A (100)-oriented surface of LiO₃ [#44] (8.2-Å-thick slab) was studied in r2SCAN, where its WF equals 5.44 eV.
A (010)-oriented surface of Sn₅Se₄ [#14] (5.7-Å-thick slab) was studied in LDA (remark: doubtful), where its WF equals 4.67 eV.
Within GAM, a (010)-oriented surface of ZrCoGa₂ [#63] (9.4-Å-thick slab) is found to have a WF of 3.45 eV.
A (112̄0)-oriented slab of ScVB₄ (thickness of about 8 Å, with substitution of the outermost Sc by Lu) was studied in r2SCAN, where its WF equals 4.21 eV.